adsorbate-free Cu(111), surface Cu atom (bonded to H and 9 Cu, and to Si of the adsorbate; level with the adsorbate-free surface's top heavy atom; one of 2 alike) beside intact adsorbed SiH3(NMe2), surface concentration Γ = 1.14 nm⁻² by r2SCAN on r2SCAN+rVV10 geometries => ground-state partial charge on Cu from Bader analysis -0.02 e, Bader charge on core-ionised Cu, counting the hole's positive charge 0.49 e